Simulation summary

With HSE06-D3//r2SCAN+rVV10, we obtain for atomic I adsorbed on hydroxylated α-Al2O3(0001), with 15.3 bridging OH per nm² (surface coverage 0.73 /nm²) (remark: not checked against measurements) an Ead (negative values indicate attraction to the surface) of -0.86 eV and an adsorption energy relative to ½ I2 of 0.20 eV. Calculations on CH₃NHCCH* on Al/Co-terminated CoAl(110) with RPBE//rev-vdW-DF2 (remark: the same calculation in rev-vdW-DF2 missed its lab check) yield an adsorption energy, with more negative values meaning stronger binding of -2.32 eV and a formation energy referenced to gas-phase CH₄, NH₃ and H₂ of 3.97 eV. With vdW-DF2, we obtain for atomic F adsorbed on clean Rh(111) (surface coverage 1.01 /nm²) (remark: the same calculation in r2SCAN+rVV10 missed its lab check) an Ead (negative values indicate attraction to the surface) of -3.57 eV and an adsorption energy relative to ½ F₂ of -2.66 eV. Calculations on fluorine adatom on amorphous InGaZnO₄ with a surface OH density of 6.9 per nm² (surface coverage 0.86 /nm²) with HSE06-D3//r2SCAN+rVV10 (remark: not checked against measurements; one small patch, and a learned potential made the glass; the surface is metastable, as it has a lower form) yield an Ead (negative values indicate attraction to the surface) of -1.92 eV and an adsorption energy relative to ½ F₂ of -1.15 eV. With rev-vdW-DF2//r2SCAN+rVV10, we obtain for PhSH adsorbed on amorphous SiO2 with 2.1 OSiMe3 and 2.1 OH per nm² (adsorbed without dissociation, 0.69/nm²) (remark: not checked against measurements; one small patch, and a learned potential made the glass) an Ead (negative values indicate attraction to the surface) of -0.58 eV. With optB88-vdW//rev-vdW-DF2, we obtain for Al(CH₃CH(CH₂)CH₃)3* on Al/Rh-terminated RhAl(110) (remark: the same calculation in rev-vdW-DF2 missed its lab check; some starts fell apart, so it may be short-lived) an adsorption energy, with more negative values meaning stronger binding of -1.77 eV and a formation energy relative to Al(s), CH₄(g) and H₂(g) of 5.81 eV. Calculations on acetic acid adsorbed on chlorinated monoclinic HfO2(-111), with 2.3 terminal Cl and 6.9 bridging Cl per nm² (coverage 0.76 per nm², intact) with ωB97M-V//r2SCAN+rVV10 (remark: not checked against measurements) yield an Ead (negative values indicate attraction to the surface) of -0.68 eV. Calculations on adsorbed SiCl(CH3)3 on the bare (100) facet of MgO (adsorbed without dissociation, 0.71/nm²) with ωB97M-V//r2SCAN+rVV10 (remark: not checked against measurements; at best metastable, as a reacted form is lower in r2SCAN+rVV10) yield an Ead (negative values indicate attraction to the surface) of -0.53 eV. Calculations on atomic H adsorbed on hydroxylated hexagonal La2O3(0001), with 10.0 OH per nm² (surface coverage 0.83 /nm²) with RPBE-D3//r2SCAN+rVV10 (remark: not checked against measurements; a self-trapped state could be lower; distant slab atoms move, so it may depend on the cell's size; one of several forms of this termination; the surface is metastable, as it has a lower form) yield an Ead (negative values indicate attraction to the surface) of -0.93 eV and an adsorption energy relative to ½ H₂ of 1.36 eV. Calculations on CpH adsorbed on Al-terminated RuAl(100) with RPBE//rev-vdW-DF2 (remark: the same calculation in rev-vdW-DF2 missed its lab check) yield an adsorption energy, with more negative values meaning stronger binding of -0.61 eV and a formation energy referenced to gas-phase CH₄ and H₂ of 5.89 eV. With RPA@PBEsol//r2SCAN+rVV10, we obtain for CO adsorbed on the hydroxylated anatase TiO₂ (001) surface (4.7 terminal OH nm⁻²) (adsorbed without dissociation, 0.78/nm²) (remark: not checked against measurements; the real surface's reconstruction is left out) an Ead (negative values indicate attraction to the surface) of -0.18 eV. With rev-vdW-DF2, we obtain for AlH₃ on Al-terminated Al₃Ta(110) (remark: this method missed its lab check) an adsorption energy, with more negative values meaning stronger binding of -2.15 eV and an E_f relative to Al(s) and H₂(g) of -0.77 eV. Calculations on incoming F atom adsorbed on Ru(0001) with 7.9 O per nm² already on the surface (cell cross-section 1.02 nm^2) with rev-vdW-DF2 (remark: this method missed its lab check on clean surfaces) yield an adsorption energy, with more negative values meaning stronger binding of -3.80 eV and a change in E_ads with respect to the pristine surface (positive = less strongly bound) of 0.48 eV. With RPA+rSE@PBEsol//r2SCAN+rVV10, we obtain for SiMe3(OMe) adsorbed on Si(100)-(2×1), with one OH and one H on each dimer, and every OH on the same side of the row (coverage 0.85 per nm², intact) (remark: not checked against measurements) an Ead (negative values indicate attraction to the surface) of -0.71 eV. Calculations on C₂H₆/H/Si₀.₅Ge₀.₅(100)-(2×1) with 1 ML H, i.e. one H per surface dimer atom (adsorbed without dissociation, 0.82/nm²) with ωB97M-V//r2SCAN+rVV10 (remark: not checked against measurements; one random arrangement of the alloy) yield an Ead (negative values indicate attraction to the surface) of -0.25 eV. With ωB97M-V//r2SCAN+rVV10, we obtain for ZnMe2 adsorbed on hydroxylated monoclinic ZrO2(-111), with 4.5 bridging OH per nm² (coverage 0.75 per nm², intact) (remark: not checked against measurements; a bond of the surface opens) an Ead (negative values indicate attraction to the surface) of -1.35 eV. Calculations on cyclo[CH2CH2CH2CH2CH2CH2] adsorbed on Ni(111) with r2SCAN+rVV10//rev-vdW-DF2 (remark: the same calculation in rev-vdW-DF2 missed its lab check) yield an adsorption energy, with more negative values meaning stronger binding of -0.73 eV and a formation energy referenced to gas-phase CH₄ and H₂ of 3.62 eV. Calculations on TiCl₄ on Ge(100)-(2×1) where every dimer carries one OH on one atom and one H on the other, the OH always on the same side of the row (adsorbed without dissociation, 0.78/nm²) with rev-vdW-DF2//r2SCAN+rVV10 (remark: not checked against measurements) yield an Ead (negative values indicate attraction to the surface) of -1.04 eV. Calculations on BH2N(CH3)2 adsorbed on W(110) with RPBE//rev-vdW-DF2 (remark: the same calculation in rev-vdW-DF2 missed its lab check) yield an adsorption energy, with more negative values meaning stronger binding of -1.59 eV and a formation energy relative to BH₃(g), NH₃(g), CH₄(g) and H₂(g) of -0.88 eV. With optB88-vdW//rev-vdW-DF2, we obtain for NiI2 adsorbed on Ni-terminated δ-Ni2Si(100) (axes b < a < c) (remark: the same calculation in rev-vdW-DF2 missed its lab check; some starts fell apart, so it may be short-lived) an adsorption energy, with more negative values meaning stronger binding of -4.52 eV and a formation energy relative to Ni(s), HI(g) and H₂(g) of -3.79 eV. Calculations on HfF₄(ads) on clean Cu(111) (adsorbed without dissociation, 1.14/nm²) with rev-vdW-DF2 (remark: the same calculation in r2SCAN+rVV10 missed its lab check) yield an Ead (negative values indicate attraction to the surface) of -0.27 eV. With RPA+rSE@PBEsol//r2SCAN+rVV10, we obtain for AlCl3 adsorbed on bare 4H-SiC(11-20) (coverage 0.93 per nm², intact) (remark: not checked against measurements; counts from the monomer, though the vapour can be largely dimers) an Ead (negative values indicate attraction to the surface) of -3.47 eV. With r2SCAN+rVV10//rev-vdW-DF2, we obtain for the MoOCl₃/Mo(321) adsorption system (remark: the same calculation in rev-vdW-DF2 missed its lab check; some starts fell apart, so it may be short-lived) an adsorption energy, with more negative values meaning stronger binding of -6.96 eV and a formation energy (reference phases: Mo(s), HCl(g), H₂O(g), H₂(g)) of -7.43 eV. With RPBE//rev-vdW-DF2, we obtain for CH₃CH(CH₃)CH₃ adsorbed on Al-terminated γ-TiAl(110) (remark: the same calculation in rev-vdW-DF2 missed its lab check) an adsorption energy, with more negative values meaning stronger binding of 0.15 eV and a formation energy referenced to gas-phase CH₄ and H₂ of 2.52 eV.